Calculated properties

| crystal | case | method | remark | result |
|---|---|---|---|---|
| transition state of the first step in aqueous-phase In-P cleavage of the InP model compound In(OH)₂(H₂O)-PH₂ by H2O | 2 further explicit waters, in pure water, hydrolysis; at this point: H transfer | B3LYP-D4/C-PCM | - | In-P bond distance (bond to the leaving group) 2.539 Å; imaginary frequency (absolute value) 1159 cm^-1 |
| a regular Si-O bond near the interface of monoclinic HfO2(001) on amorphous SiO2 | 0.6 Å into the amorphous SiO2 from interface 1, total charge 0, reaction: Si-O + H2O → Si-OH + H-O | r²SCAN | one path at one site in one model; the bonds that change differ from those named; not checked against measurements | relative energy of the initial state (zero: separated neutral site and H₂O gas molecule) -0.38 eV; energy of the transition state with respect to the neutral site plus free H₂O 1.06 eV; final-state energy on the reaction path, measured from the unreacted neutral site and isolated H₂O -0.36 eV |
| low-density a-InGaZnO₄ model with ρ = 4.75 g·cm⁻³ | O atom (bonded to 1 In and 2 Ga; to 1 In, 1 Ga and 1 Zn without the defect; 2.60 Å from the defect) at an O vacancy (charge +2; the missing O was bonded to 1 In, 1 Ga and 1 Zn; nearest metals Ga at 2.1 Å, In at 2.5 Å, Zn at 2.5 Å, In at 3.3 Å and Ga at 3.4 Å) | r²SCAN | such values missed their lab check; a learned potential made the glass | NQCC C_Q for ¹⁷O 4.85 MHz; ηQ 0.27 |
| EtOH adsorbed on hydroxylated monoclinic HfO2(001), with 7.6 bridging OH per nm² | coverage 0.95 per nm², intact | r2SCAN+rVV10 | - | Bader net charge on the adsorbed molecule or its fragments 0.02 e; ΔE_vac on adsorption -0.63 eV |